First-principles data

formula & symmetry & case & functional & remark & γ$_{surf}$ [J m-2] \\
\hline
BeZnSe2 & Pmn21 & (010) surface, 7.6 Å film & PET-MAD-S 1.6 (machine-learned potential) & - & 0.5 \\
(010)-oriented PdTeSe surface & P2$_{1}$/m, no. 11 & 9.8 Å film & HSE12s & doubtful: it includes the strain energy of another functional's geometry & 0.5 \\
(100)-oriented V$_{8}$Mo surface & I4/mmm, no. 139 & 17.9 Å film & DFT-LDA & doubtful: it includes the strain energy of another functional's geometry & 2.9 \\
(100)-oriented Nb$_{2}$WMo$_{6}$ surface & C2/m, no. 12 & 6.1 Å film & HSEsol & doubtful: it includes the strain energy of another functional's geometry & 3.7 \\
(110)-oriented Ta$_{4}$Ru$_{5}$Zn surface & P4/mmm, no. 123 & 4.5 Å film & HSE06 hybrid DFT & doubtful: it includes the strain energy of another functional's geometry & 2.3 \\
Sc4CNO2 & I4/mmm & (100) surface, 6.7 Å film & HSE06 hybrid DFT & doubtful: it includes the strain energy of another functional's geometry & 1.2 \\
(100)-oriented V$_{5}$Ga$_{3}$ surface & I$\bar{4}$m2, no. 119 & 3.6 Å film & DFT (PBEsol) & - & 2.3 \\
BeZnS2 & Cm & (11-20) surface, 3.6 Å film & WC & doubtful: it includes the strain energy of another functional's geometry & 0.6 \\
(100)-oriented YWN$_{3}$ surface & Ama2, no. 40 & 5.6 Å film & HSEsol & doubtful: it includes the strain energy of another functional's geometry & 1.7 \\
(001)-oriented VAu$_{8}$ surface & I4/mmm, no. 139 & 4.0 Å film & HSE06 hybrid DFT & not the ground state; doubtful: it includes the strain energy of another functional's geometry & 1.1 \\
(110)-oriented CaAuZn$_{3}$ surface & Cmcm, no. 63 & 5.1 Å film & r2SCAN meta-GGA & - & 0.8 \\
(101)-oriented Mg$_{2}$NbPd$_{3}$ surface & P4/mmm, no. 123 & 11.3 Å film & PET-OMat-S (machine-learned potential) & - & 1.5 \\
(0001)-oriented MnFe$_{4}$ surface & R$\bar{3}$m, no. 166 & 4.0 Å film & r2SCAN meta-GGA & - & 2.7 \\
La2Pd3Zn6 & P-62m & (10-10) surface, 19.8 Å film & HISS & doubtful: it includes the strain energy of another functional's geometry & 1.1 \\
(110)-oriented CaWF$_{6}$ surface & Fm$\bar{3}$m, no. 225 & 8.9 Å film & r2SCAN meta-GGA & - & 0.5 \\
Ti3VC2N2 & Cm & (010) surface, 4.5 Å film & HSE06 hybrid DFT & doubtful: it includes the strain energy of another functional's geometry & 3.3 \\